Within ωB97M-V/C-PCM//B3LYP-D4, the process HCl + GeH2(SiH3)2 → GeH2Cl(SiH3) + SiH4 in the aqueous phase (pure water as a continuum only, non-dissociated solutes at 1 mol/L) (remark: checked against only a few measurements) is found to have a Gibbs energy of reaction at 25 °C of -52.3 kJ/mol. Within LC-ωPBE-D3(BJ)/SMD//B3LYP-D4, the aq. reaction yielding H2O + P(O)(OH)2(OSiH(SiH3)2) from H3PO4 + SiH(OH)(SiH3)2 (pure water as a continuum only, non-dissociated solutes at 1 mol/L) (remark: checked against only a few measurements) is found to have a Gibbs energy of reaction at 25 °C of -1.8 kJ/mol. the process NH2OH + Si(OH)(SiH3)3 → Si(OH)(ONH2)(SiH3)2 + SiH4 in the aqueous phase (pure water as a continuum only, non-dissociated solutes at 1 mol/L) was studied in DLPNO-CCSD(T)/CBS//B3LYP-D4 plus ωB97M-V/SMD solvation (remark: checked against only a few measurements), where its Gibbs energy of reaction at 25 °C equals -87.1 kJ/mol. Within DLPNO-CCSD(T)/CBS//B3LYP-D4 plus ωB97M-V/SMD solvation, the aqueous reaction H3PO4 + Hf(NH2)3(NHHf(NH2)3) → Hf(NH2)4 + P(O)(OH)2(OHf(NH2)3) (pure water as a continuum only, non-dissociated solutes at 1 mol/L) (remark: checked against only a few measurements) is found to have a Gibbs energy of reaction at 25 °C of -140.3 kJ/mol. Within r2SCAN-D4/SMD//B3LYP-D4, the aqueous reaction CH3C(O)OOH + SiH(OH)(SiH3)2 → CH3COOH + Si(OH)2(SiH3)2 (undissociated molecules at 1 mol/L in pure water, no explicit solvent) (remark: checked against only a few measurements) is found to have a Gibbs energy of reaction at 25 °C of -419.8 kJ/mol. the aqueous reaction H2O + Si(OH)(AsH2)(SiH3)2 → Si(OH)2(AsH2)(SiH3) + SiH4 (undissociated molecules at 1 mol/L in pure water, no explicit solvent) was studied in DLPNO-CCSD(T)/CBS//B3LYP-D4 plus ωB97M-V/SMD solvation (remark: checked against only a few measurements), where its Gibbs energy of reaction at 25 °C equals -98.9 kJ/mol. Within LC-ωPBE-D3(BJ)/SMD//B3LYP-D4, the aqueous reaction H7FO12Si8 (SMILES F[Si]12O[SiH]3O[SiH]4O[SiH]5O[SiH](O3)O[SiH](O[SiH](O5)O[SiH](O4)O1)O2) + H2O → H9FO13Si8 (SMILES O[SiH]1O[SiH]2O[SiH]3O[SiH](O1)O[SiH]1O[SiH](O3)O[SiH](O2)O[Si](O)(F)O1) (pure water as a continuum only, non-dissociated solutes at 1 mol/L) (remark: checked against only a few measurements) is found to have a Gibbs energy of reaction at 25 °C of 21.7 kJ/mol. the process CH3C(O)OOH + GeH(GeH3)3 → CH3COOH + GeH(GeH3)2(OGeH3) in the aqueous phase (pure water as a continuum only, non-dissociated solutes at 1 mol/L) was studied in ωB97M-V/SMD//B3LYP-D4 (remark: checked against only a few measurements), where its Gibbs energy of reaction at 25 °C equals -338.7 kJ/mol and its electronic energy of reaction equals -343.2 kJ/mol. Within DLPNO-CCSD(T)/CBS//B3LYP-D4 plus ωB97M-V/SMD solvation, the process SiF2(SiH3)2 + NH3 → SiF2(NH2)(SiH3) + SiH4 in the aqueous phase (pure water as a continuum only, non-dissociated solutes at 1 mol/L) (remark: checked against only a few measurements) is found to have a Gibbs energy of reaction at 25 °C of -89.4 kJ/mol. Within r2SCAN-D4/SMD//B3LYP-D4, the process Br2 + SiF2(SiH3)2 → SiF2Br(SiH3) + SiH3Br in the aqueous phase (pure water as a continuum only, non-dissociated solutes at 1 mol/L) (remark: checked against only a few measurements) is found to have a Gibbs energy of reaction at 25 °C of -293.1 kJ/mol. Within DLPNO-CCSD(T)/CBS//B3LYP-D4 plus ωB97M-V/SMD solvation, the process H2O2 + GeCl2(OH)(OGeH3) → GeCl2(OH)(OOH) + GeH3(OH) in the aqueous phase (pure water as a continuum only, non-dissociated solutes at 1 mol/L) (remark: checked against only a few measurements) is found to have a Gibbs energy of reaction at 25 °C of 25.3 kJ/mol. Within DLPNO-CCSD(T)/CBS//B3LYP-D4 plus ωB97M-V/SMD solvation, the process HF + SiH3(GeH3) → GeH2F(SiH3) + H2 in the aqueous phase (pure water as a continuum only, non-dissociated solutes at 1 mol/L) (remark: checked against only a few measurements; the continuum hydrates HF too weakly) is found to have a Gibbs energy of reaction at 25 °C of -17.2 kJ/mol. Within PBE0-D3(BJ)/SMD//B3LYP-D4, the aqueous reaction between H2O and the [GeF5]⁻ anion yielding HF and [GeF4(OH)]⁻ (pure water as a continuum only, non-dissociated solutes at 1 mol/L) (remark: checked against only a few measurements; the continuum hydrates HF too weakly) is found to have a Gibbs energy of reaction at 25 °C of 22.0 kJ/mol. the reaction HF + Zn(OH)(OGa(OH)2(H2O))(H2O)2 → GaF(OH)2(H2O) + Zn(OH)2(H2O)2 in water (pure water as a continuum only, non-dissociated solutes at 1 mol/L) was studied in LC-ωPBE-D3(BJ)/SMD//B3LYP-D4 (remark: checked against only a few measurements; the continuum hydrates HF too weakly), where its Gibbs energy of reaction at 25 °C equals 25.2 kJ/mol. Within LC-ωPBE-D3(BJ)/SMD//B3LYP-D4, the process CH3C(O)OOH + Ge(SiH3)3(OSiH3) → CH3COOH + Ge(SiH3)2(OSiH3)2 in the aqueous phase (pure water as a continuum only, non-dissociated solutes at 1 mol/L) (remark: checked against only a few measurements) is found to have a Gibbs energy of reaction at 25 °C of -435.6 kJ/mol. the aqueous reaction HCl + [Si(OH)3(OGa(OH)3)]⁻ → Si(OH)4 + [GaCl(OH)3]⁻ (pure water as a continuum only, non-dissociated solutes at 1 mol/L) was studied in LC-ωPBE-D3(BJ)/SMD//B3LYP-D4 (remark: checked against only a few measurements), where its Gibbs energy of reaction at 25 °C equals -56.7 kJ/mol. the aqueous reaction [PH(O)2(OCH2CH3)]⁻ + H2O → CH3CH2OH + [PH(O)2(OH)]⁻ (pure water as a continuum only, non-dissociated solutes at 1 mol/L) was studied in PBE0-D3(BJ)/SMD//B3LYP-D4 (remark: checked against only a few measurements), where its Gibbs energy of reaction at 25 °C equals -4.9 kJ/mol. the aqueous reaction H2O + GeCl(OH)3 → HCl + Ge(OH)4 (undissociated molecules at 1 mol/L in pure water, no explicit solvent) was studied in DLPNO-CCSD(T)/CBS//B3LYP-D4 plus ωB97M-V/SMD solvation (remark: checked against only a few measurements), where its Gibbs energy of reaction at 25 °C equals 25.0 kJ/mol. the aq. reaction forming Si(OH)4 plus AlF(OH)2(H2O) from HF plus Si(OH)3(OAl(OH)2(H2O)) (pure water as a continuum only, non-dissociated solutes at 1 mol/L) was studied in DLPNO-CCSD(T)/CBS//B3LYP-D4 plus ωB97M-V/SMD solvation (remark: checked against only a few measurements; the continuum hydrates HF too weakly), where its Gibbs energy of reaction at 25 °C equals -40.1 kJ/mol. the process HCl + InCl2(AsH2)(H2O) → AsH3 + InCl3(H2O) in the aqueous phase (pure water as a continuum only, non-dissociated solutes at 1 mol/L) was studied in ωB97M-V/SMD//B3LYP-D4 (remark: checked against only a few measurements), where its Gibbs energy of reaction at 25 °C equals -31.0 kJ/mol and its electronic energy of reaction equals -27.2 kJ/mol. the aqueous reaction H2O + SiF(OH)2(NHSiH3) → SiH3(NH2) + SiF(OH)3 (undissociated molecules at 1 mol/L in pure water, no explicit solvent) was studied in r2SCAN-D4/SMD//B3LYP-D4 (remark: checked against only a few measurements), where its Gibbs energy of reaction at 25 °C equals -38.8 kJ/mol. Within ωB97M-V/SMD//B3LYP-D4, the process NH3 + Si(OH)3(NHSiH3) → SiH3(NH2) + Si(OH)3(NH2) in the aqueous phase (pure water as a continuum only, non-dissociated solutes at 1 mol/L) (remark: checked against only a few measurements) is found to have a Gibbs energy of reaction at 25 °C of 6.9 kJ/mol and an electronic energy of reaction of 13.9 kJ/mol. Within LC-ωPBE-D3(BJ)/SMD//B3LYP-D4, the process CH3C(O)OOH + Si(OH)3(AsH2) → CH3COOH + Si(OH)3(OAsH2) in the aqueous phase (pure water as a continuum only, non-dissociated solutes at 1 mol/L) (remark: checked against only a few measurements) is found to have a Gibbs energy of reaction at 25 °C of -394.2 kJ/mol. the aqueous reaction SiHF2(GeH3) + H2O → SiF2(OH)(GeH3) + H2 (undissociated molecules at 1 mol/L in pure water, no explicit solvent) was studied in PBE0-D3(BJ)/SMD//B3LYP-D4 (remark: checked against only a few measurements), where its Gibbs energy of reaction at 25 °C equals -87.2 kJ/mol.